{"formula": "GaBAl6N4As4", "sg": "P1", "xc": "r2SCAN", "E_form [eV/atom]": -0.7}